DFT results

an adlayer of atomic C on Al-terminated Ni2Al3(10-11), 1.21 nm² cell by optB88-vdW//rev-vdW-DF2 (remark: not checked against measurements) => mean formation energy per adsorbate (0.8 per nm², against CH4(g) and H2(g)) 0.99 eV, mean formation energy per adsorbate (4.1 per nm², against CH4(g) and H2(g)) 1.42 eV
adlayer of CN on Al/Cu-terminated θ-CuAl2(101), simulation cell of 1.41 nm² in the surface plane by r²SCAN+rVV10//rev-vdW-DF2 (remark: not checked against measurements; the surface itself rearranges; at best metastable in rev-vdW-DF2) => mean formation energy per adsorbate (5.7 per nm², against CH4(g), NH3(g) and H2(g)) 2.55 eV
layer of N adatoms on the (100) surface of Rh, simulation cell of 1.16 nm² in the surface plane by RPBE//rev-vdW-DF2 => mean formation energy per adsorbate (0.9 per nm², against N2(g)) -0.13 eV, mean formation energy per adsorbate (3.4 per nm², against N2(g)) -0.12 eV, mean formation energy per adsorbate (5.2 per nm², against N2(g)) -0.08 eV, mean formation energy per adsorbate (6.9 per nm², against N2(g)) -0.08 eV, mean formation energy per adsorbate (7.7 per nm², against N2(g)) 0.07 eV
adlayer of Me-amd on Al/Cu-terminated η2-CuAl(001) (axes b < c < a), 1.23 nm² cell, Me-amd: N,N'-dimethylacetamidinate by r²SCAN+rVV10//rev-vdW-DF2 (remark: not checked against measurements) => mean formation energy per adsorbate (0.8 per nm², against CH4(g), NH3(g) and H2(g)) 2.59 eV, mean formation energy per adsorbate (1.6 per nm², against CH4(g), NH3(g) and H2(g)) 2.65 eV, mean formation energy per adsorbate (2.4 per nm², against CH4(g), NH3(g) and H2(g)) 2.74 eV, mean formation energy per adsorbate (3.2 per nm², against CH4(g), NH3(g) and H2(g)) 2.99 eV, mean formation energy per adsorbate (4.1 per nm², against CH4(g), NH3(g) and H2(g)) 3.55 eV
OH overlayer on Ir(100), simulation cell of 1.19 nm² in the surface plane by r²SCAN+rVV10//rev-vdW-DF2 (remark: lies above a mixture of thinner and denser layers in rev-vdW-DF2) => mean formation energy per adsorbate (3.4 per nm², against H2O(g) and H2(g)) -0.64 eV, mean formation energy per adsorbate (8.4 per nm², against H2O(g) and H2(g)) -0.53 eV, mean formation energy per adsorbate (10.1 per nm², against H2O(g) and H2(g)) -0.45 eV
an adlayer of NiCp on Ni/Si-terminated NiSi(010) (axes b < a < c), 1.73 nm² cell by r²SCAN+rVV10//rev-vdW-DF2 (remark: not checked against measurements; a forced packing, past saturation) => mean formation energy per adsorbate (4.6 per nm², against Ni(s), CH4(g) and H2(g)) 5.90 eV, mean formation energy per adsorbate (5.2 per nm², against Ni(s), CH4(g) and H2(g)) 6.47 eV